Computed values

compound  symmetry  system  theory  remark  result  expt.
Ca$_3$Cd$_2$O$_5$  #12  -  r2SCAN+rVV10  -  K$_0$ 132 GPa  -
SrGdScZrS$_6$  #26  -  r2SCAN  -  shear modulus μ 32 GPa; Young's modulus of elasticity 82 GPa  -
CaBiO$_2$Cl(10$\bar{1}$) slab  #11  -  r2SCAN+rVV10  -  specific surface energy 0.53 J/m^2  -
PdTi7Si16O48  P2  (110) surface  r2SCAN  -  specific surface energy 0.82 J/m^2  -
CdSc2Ga4TiO12  P-1  -  r2SCAN  -  shear modulus μ 65 GPa; Young's modulus of elasticity 171 GPa  -
Mn3Co4Ge6  Cmm2  -  r2SCAN  -  formation energy from the elements -0.08 eV per atom  -
KTlAl$_2$As$_4$S$_{10}$  #1  -  r2SCAN  -  net magnetization 0.00 μ_B/atom  -
MgSiSeS$_2$  #36  -  rev-vdW-DF2  -  volume 21.7 Å³/atom  -
Sr$_{16}$Mn$_8$O$_{29}$(1$\bar{1}$0) slab  #1  -  r2SCAN+U  -  H$_2$O adsorption energy (ΔE$_{ads}$) at a cationic metal or metalloid center -1.41 eV; CO adsorption energy (ΔE$_{ads}$) at a cationic metal or metalloid center -0.31 eV; adsorption energy difference (CO minus H$_2$O) at a metal or metalloid cation site 1.10 eV  -
Sc$_7$Pd$_{40}$BeSn$_8$  #139  -  r2SCAN  -  mass density 9.66 g/cm3; E$_{compound}$ − E$_{competing}$ phases 42 meV atom⁻¹; E$_{coh}$ 4.62 eV per atom; total DOS at the Fermi energy 0.23 per eV per atom  -
Er$_4$Ir$_7$Ge$_6$  #229  -  r2SCAN  -  formation energy from the elements -0.98 eV per atom  -
ordered SnSe$_{0.75}$S$_{1.25}$  #160  interstitial silver atom  r2SCAN+rVV10  -  relaxation volume of one Ag interstitial 13.2 Å3; change in total magnetic moment of the cell on adding one Ag atom 0.00 μ_B  -
monoclinic La$_2$SiO$_5$  -  -  r2SCAN  -  mass density 5.46 g/cm3; E$_{compound}$ − E$_{competing}$ phases -35 meV atom⁻¹; E$_{coh}$ 6.95 eV per atom  -
beta-Sb$_2$O$_3$  -  -  r2SCAN  -  mass density 5.66 g/cm3; E$_{compound}$ − E$_{competing}$ phases -55 meV atom⁻¹; E$_{coh}$ 4.13 eV per atom  density = 5.67 g/cm³ (orthorhombic (valentinite), 298 K); Sb2O3 (phase not stated): cohesive energy = 4.0547 eV per atom (0 K)
ordered Ge$_{0.25}$Si$_{0.75}$  #164  -  r2SCAN+rVV10  -  volume 20.7 Å³/atom  -
GaAsO$_4$  #2  -  r2SCAN  -  formation energy from the elements -1.62 eV per atom  GaAsO4 (P3121): formation enthalpy = -240.6 kcal/mol (298 K)
Sr$_{14}$Ni$_7$O$_{27}$  #71  -  r2SCAN  -  shear modulus μ 66 GPa; Young's modulus of elasticity 168 GPa  -
Ni(BF$_4$)F  #62  -  r2SCAN+U+rVV10  -  shear modulus μ 18 GPa; Young's modulus of elasticity 44 GPa  -
Cd$_5$OS$_4$  #119  substitutional chlorine impurity at the sulfur site  a hydrogen-like model (on r2SCAN's band mass)  a hydrogen-like estimate  deepest defect level from the nearest band edge (HSE06) 0.02 eV; ionisation energy of the Cl donor (E$_{CBM}$ − E$_D$) from HSE06 0.02 eV  -
Tl2AlCl9  No. 20  -  r2SCAN  -  calculated minimum direct band gap 1.35 eV; calculated SOC-corrected band gap 1.28 eV  -
CaMgGa$_4$Te$_8$  #81  -  r2SCAN  -  formation energy from the elements -0.66 eV per atom  -
Be$_2$NiMnAl$_2$O$_8$(210) slab  #11  -  r2SCAN+U  may be polar  specific surface energy 2.00 J/m^2  -
Ti$_2$TaO$_2$N(001) slab  #38  -  r2SCAN  -  specific surface energy 2.14 J/m^2  -
Ba$_2$Pt$_2$CdZn(001) slab  #115  -  r2SCAN  -  WF 1.86 eV  -